Pb3S2Br2 in R-3m
functional: HSE06
calculated bandgap: 1.61 eV

Sr4FeOS4 in Cmc2_1
functional: r2SCAN
V/N: 24.2 Å3/atom